Calculated properties

According to r2SCAN+SOC, the Au-In compound AuIn₂ in Fm3̄m, #225 (remark: doubtful) has a density of states within about 0.4 eV of the Fermi level of 0.293 states/eV per atom.

According to DFT (PBEsol), an Au atom occupying a Ni lattice site (AuNi) (site 4 of 4) in Rh-Co-Ni-Al compound RhCoNi₄Al₆ in Pmm2, #25 (1 in 8) has a density of states within about 0.4 eV of the Fermi level of 0.474 states/eV per atom, a spin polarisation near the Fermi level of -0.51 %, a net spin moment of the cell of 0.464 μB and a largest spin moment on one atom of 0.257 μB.

At the DFT-LDA level, α-tin(II) oxide shows a density of states within about 0.4 eV of the Fermi level of 0.051 states/eV per atom.

At the HSE06 hybrid DFT level, Zr7C3N4 in C2/m shows a density of states within about 0.4 eV of the Fermi level of 0.217 states/eV per atom.

At the DFT (PBEsol) level, the Mg-Cu-In compound Mg₃Cu₈In in P3m1, #156 shows a density of states within about 0.4 eV of the Fermi level of 0.361 states/eV per atom.

At the r2SCAN meta-GGA level, ordered In₀.₅Al₀.₅Sb in Cm, #8 shows a density of states within about 0.4 eV of the Fermi level of 0.382 states/eV per atom.

At the DFT (PBEsol) level, Ca2RuRh3Si4 in P-4m2 shows a density of states within about 0.4 eV of the Fermi level of 0.390 states/eV per atom.

At the DFT (PBEsol) level, Mo12RhPb3 in Fm-3 shows a density of states within about 0.4 eV of the Fermi level of 0.759 states/eV per atom and an energy of mixing from Mo3Rh and Mo3Pb in the Pm-3n structure of 0.070 meV/atom.

According to DFT (PBEsol), Mn substituting for Nb in NbO in Pm-3m (1 in 12) has a density of states within about 0.4 eV of the Fermi level of 0.389 states/eV per atom, a spin polarisation near the Fermi level of 4.04 %, a net spin moment of the cell of 2.597 μB and a largest spin moment on one atom of 2.987 μB.

At the DFT (PBEsol) level, a neutral Cu monovacancy (VCu) in Au-Cu compound Au₅Cu in P6̄2m, #189 (36-atom cell) shows a density of states within about 0.4 eV of the Fermi level of 0.341 states/eV per atom.

At the r2SCAN meta-GGA level, the Ti-Zn-Al compound Ti₃ZnAl in C2/c, #15 shows a density of states within about 0.4 eV of the Fermi level of 0.890 states/eV per atom.

According to HSE06 hybrid DFT, a Ti atom occupying a Cr lattice site (TiCr) in tantalum chromium boride (TaCrB₄) in P6/mmm, #191 (1 in 4) has a density of states within about 0.4 eV of the Fermi level of 0.182 states/eV per atom, a spin polarisation near the Fermi level of 16.34 %, a net spin moment of the cell of 8.149 μB and a largest spin moment on one atom of 2.819 μB.